Calculated properties

According to SevenNet-l3i5 (machine-learned potential), orthorhombic Co3NiTi2 in Amm2, No. 38 (remark: doubtful: it relaxed to a cell whose proportions differ from the given one's by over 8%) has a V/N of 12.3 A^3/atom. At the PET-MAD-S 1.6 (machine-learned potential) level, tetragonal Cr2Tl in I4/mmm, No. 139 ((001) plane strained biaxially by +3%, remaining dimensions unchanged) shows a lowest zone-center optical phonon frequency (negative if imaginary) of -43.75 cm⁻¹. According to DFT-LDA, a 2D sheet of HfSTe (isotropic in-plane strain of +2%) (remark: doubtful) has a workfunction of 4.88 eV. According to DFT (PBE), Hf2TiN3 in P-3m1 has a unit-cell edge length a of 3.152 angstrom, a c of 15.36 angstrom, a ρ_calc of 11.23 g/cc and a ⟨dNN⟩ of 2.216 angstrom.